Calculated properties

crystal & space group & case & theory & remark & result \\
\hline
vanadium(III) nitride & P-6m2 & point defect Rh_V & r²SCAN & - & Bader charge on Rh 0.50 e; μ(Rh) 0 μ_B; trace of the relaxation volume tensor 3.4 Å^3; d_min(Rh-N) 2.08 Å; d_min(Rh-V) 2.60 Å \\
an extra Rh atom in amorphous HfAl2O5 & - & charge +1, mean over cells & r²SCAN & a learned potential made the glass & Bader charge of Rh at the migration saddle point 0.47 e; net spin moment at the migration saddle point 0.0 μ_B; nearest-neighbor distance of Rh at the transition state of migration 2.01 Å; transition-state strain energy of the glass matrix for migration 1.17 eV \\
an extra Rh atom in amorphous Zr2Al2O7 & - & charge +1, mean over cells & r²SCAN & a learned potential made the glass & Bader charge of Rh at the migration saddle point 0.46 e; net spin moment at the migration saddle point 0.0 μ_B; nearest-neighbor distance of Rh at the transition state of migration 1.93 Å; transition-state strain energy of the glass matrix for migration 3.00 eV \\
an extra Rh atom in amorphous SiBCN with 8% H & - & charge 0, mean over cells' lowest sites & r²SCAN & the glass is a bond-switching model; the guest binds to a flaw of the glass in some cells; charge or spin leaves the guest in some cells & Bader charge of Rh -0.27 e; total magnetic moment 1 μ_B \\
WSi2 & I4/mmm & Rh migration by the interstitial mechanism & r²SCAN & - & rhodium Bader net charge in the minimum-energy state -2.79 e; Rh magnetic moment in the lowest-energy configuration 0 μ_B; ground-state relaxation volume 25.2 Å^3; closest Rh-Si contact in the lowest-energy structure 2.14 Å; closest Rh-W contact in the lowest-energy structure 2.66 Å \\
bare Rh(111) & - & surface Rh atom (bonded to 9 Rh, and to C and 2 Co of the adsorbate; 0.1 Å above the adsorbate-free surface's top heavy atom) beside intact adsorbed dicobalt hexacarbonyl tert-butylacetylene, coverage 1.01 per nm² & r2SCAN on r2SCAN+rVV10 geometries & partly dissociated, with a bond stretched by over 18%; at best metastable, as a reacted form is lower & net Bader charge of the rhodium atom in the ground state -0.02 e; Rh Bader charge (core-hole state, incl. hole charge) -0.14 e \\